First-principles data

## c-Si, Alᵢ center, +1 charge state, T_d symmetry
PBEsol at r²SCAN's lattice results
average Al–Si bond length (4 bonds of the defect Al, 64-site supercell, single k-point): 2.486 angstrom